Computed values

RPBE against the same mixture relaxed again gives Tl2Ag2HfTe4 in No. 132 (compare: mixture) a RPBE reaction energy for formation from the competing phases of -18 meV per atom.

RPBE against the same mixture relaxed again predicts that Lu15In4HfN20 in No. 160 (compare: mixture) has a RPBE reaction energy for formation from the competing phases of 57 meV per atom.

RPBE against the same mixture relaxed again gives CdI in No. 164 (compare: mixture) a RPBE reaction energy for formation from the competing phases of -44 meV per atom.

RPBE against the same mixture relaxed again gives Ti5Ta3N8 in No. 229 (compare: mixture) a RPBE reaction energy for formation from the competing phases of 94 meV per atom.

RPBE against the same mixture relaxed again gives Ba8ScHf3Ta4O24 in No. 221 (compare: mixture) a RPBE reaction energy for formation from the competing phases of 34 meV per atom.

RPBE against the same mixture relaxed again gives Ir10Au22Be15 in No. 10 (compare: mixture) a RPBE reaction energy for formation from the competing phases of 10 meV per atom.

RPBE against the same mixture relaxed again predicts that NaCu6Rh9O18 in No. 157 (compare: mixture) has a RPBE reaction energy for formation from the competing phases of -2 meV per atom.

RPBE against the same mixture relaxed again gives La3Cr2N6 in I4/mmm (compare: mixture) a RPBE reaction energy for formation from the competing phases of 54 meV per atom.

RPBE against the same mixture relaxed again predicts that Ta4Ag3Al4C2 in P-3m1 (compare: mixture) has a RPBE reaction energy for formation from the competing phases of 24 meV per atom.

RPBE against the same mixture relaxed again gives Cs3LaF6 in No. 206 (compare: mixture) a RPBE reaction energy for formation from the competing phases of -56 meV per atom.

RPBE against the same mixture relaxed again gives InSnI4 in No. 1 (compare: mixture) a RPBE reaction energy for formation from the competing phases of 20 meV per atom.

RPBE against the same mixture relaxed again predicts that Zr2TiVN4 in No. 166 (compare: mixture) has a RPBE reaction energy for formation from the competing phases of 90 meV per atom.

RPBE against the same mixture relaxed again predicts that Ba3Cu4Si2 in No. 65 (compare: mixture) has a RPBE reaction energy for formation from the competing phases of 60 meV per atom.

RPBE against the same mixture relaxed again gives Fe2GaB2 in No. 65 (compare: mixture) a RPBE reaction energy for formation from the competing phases of 72 meV per atom.

RPBE against the same mixture gives LaI2Cl in No. 63 (compare: mixture) a RPBE reaction energy for formation from the competing phases of 5 meV per atom.

RPBE against the same mixture gives MoRe2B in No. 63 (compare: mixture) a RPBE reaction energy for formation from the competing phases of -11 meV per atom.